Simulation summary

[r2SCAN] YPt2Ga, (10-10) film, about 11 Å thick (on the ordered crystal's own axes): density of states within about 0.2 eV of the Fermi level = 0.453 states/eV per atom
[r2SCAN] AlAuTi (I4mm), (110) surface plane, 8.3 Å film: density of states within about 0.2 eV of the Fermi level = 0.847 states/eV per atom
[HSE06] TaNbSn (I4mm), (110) surface, 12.4 Å film: density of states within about 0.2 eV of the Fermi level = 0.563 states/eV per atom
[r²SCAN+SOC] CaPtCuGa2 (I-4m2): density of states within about 0.2 eV of the Fermi level = 0.458 states/eV per atom
[r2SCAN] Mo2Ge3 (C2/m), (100) surface plane, 11.1 Å film: density of states within about 0.2 eV of the Fermi level = 0.477 states/eV per atom
[MVS] Sc6Mg2O (Fm-3m): density of states within about 0.2 eV of the Fermi level = 0.873 states/eV per atom
[r²SCAN+SOC] ZnMoNb2 (P4/mmm), (110) surface plane, 11.5 Å film: density of states within about 0.2 eV of the Fermi level = 0.730 states/eV per atom
[PBEsol] NiIr3 (P-6m2), (11-20) surface plane, 8.1 Å film: density of states within about 0.2 eV of the Fermi level = 1.369 states/eV per atom
[PBEsol] AuAg4In (C2/m): density of states within about 0.2 eV of the Fermi level = 0.301 states/eV per atom, shear modulus (Hill average) = 28.71 GPa, Young's modulus (Hill average) = 79.65 GPa, Poisson's ratio (Hill average) = 0.387, longitudinal speed of sound in a polycrystal = 3.632 km/s, transverse speed of sound in a polycrystal = 1.558 km/s
[LDA] Zr4YN4 (I4/m), (001) surface plane, 9.1 Å film: density of states within about 0.2 eV of the Fermi level = 0.513 states/eV per atom
[LDA] LiC12 (P6/mmm), 2D form, 3 layers: density of states within about 0.2 eV of the Fermi level = 0.139 states/eV per atom
[r²SCAN+SOC] SnPtLu (P-62m), (10-10) surface plane, 12.8 Å film: density of states within about 0.2 eV of the Fermi level = 0.464 states/eV per atom
[r²SCAN+rVV10] copper germanide (Cu3Ge) (P63/mmc), (10-10) surface plane, 13.6 Å film: density of states within about 0.2 eV of the Fermi level = 0.327 states/eV per atom
[PBEsol] InPdPtZr (F-43m), (110) surface plane, 4.6 Å film: density of states within about 0.2 eV of the Fermi level = 0.873 states/eV per atom
[PBEsol] Heusler AlPd2Ti (Fm-3m), (110) surface plane, 19.7 Å film: density of states within about 0.2 eV of the Fermi level = 0.761 states/eV per atom
[PBEsol] Mn2TaSi (Fm-3m), (110) surface plane, 6.2 Å film: density of states within about 0.2 eV of the Fermi level = 0.800 states/eV per atom, spin polarisation near the Fermi level = -29.86 %, largest spin moment on one atom = 1.831 μB
[optB88-vdW] ZrTaC2 (Pmmn), (010) surface, 4.6 Å film: density of states within about 0.2 eV of the Fermi level = 0.417 states/eV per atom
[PBEsol] Pt2Au (I4/mmm), (100) surface, 7.0 Å film: density of states within about 0.2 eV of the Fermi level = 1.183 states/eV per atom
[vdW-DF2] CaNiAl (Pbcm), (010) surface, 11.2 Å film: density of states within about 0.2 eV of the Fermi level = 0.579 states/eV per atom
[PBEsol] MoV10 (C2/m), (001) surface plane, 16.8 Å film: density of states within about 0.2 eV of the Fermi level = 1.522 states/eV per atom
[SOGGA] NiHfGe2 (P4/nmm): density of states within about 0.2 eV of the Fermi level = 0.591 states/eV per atom
[SG4] Pd2ThGe2, (100)-cut slab, about 8 Å thick: density of states within about 0.2 eV of the Fermi level = 0.751 states/eV per atom
[r2SCAN] InAu3Sb2 (I4/mmm), (110) surface plane, 11.2 Å film: density of states within about 0.2 eV of the Fermi level = 0.443 states/eV per atom
[r2SCAN] Al4CuPdY2 (Amm2), (010) surface plane, 6.4 Å film: density of states within about 0.2 eV of the Fermi level = 0.702 states/eV per atom
[r2SCAN] AuNiPdTi, (100)-cut slab, about 8 Å thick (remark: doubtful: the cells may be in different spin or electronic states, so their differences needn't come from the stated change): density of states within about 0.2 eV of the Fermi level = 0.868 states/eV per atom
[LDA] NiMgN (P4/mmm), (110) surface plane, 8.8 Å film: density of states within about 0.2 eV of the Fermi level = 0.604 states/eV per atom, spin polarisation near the Fermi level = -3.11 %, largest spin moment on one atom = 0.173 μB
[BEEF-vdW] Os2U (P63/mmc), (10-10) surface plane, 4.7 Å film: density of states within about 0.2 eV of the Fermi level = 2.087 states/eV per atom
[HSEsol] SnIn4Mg4 (I4/mmm), (001) surface plane, 6.6 Å film (remark: doubtful): density of states within about 0.2 eV of the Fermi level = 0.397 states/eV per atom
[r²SCAN+rVV10] Zn3Ni2Ti2 (R-3m), (0001) surface plane, 12.4 Å film: density of states within about 0.2 eV of the Fermi level = 0.616 states/eV per atom
[r2SCAN] NiIrSi (P4/nmm): density of states within about 0.2 eV of the Fermi level = 0.769 states/eV per atom
[r2SCAN] Mo5Ag (C2/m): density of states within about 0.2 eV of the Fermi level = 0.579 states/eV per atom
[vdW-DF2] Si4CGe3 (P3m1): density of states within about 0.2 eV of the Fermi level = 0.110 states/eV per atom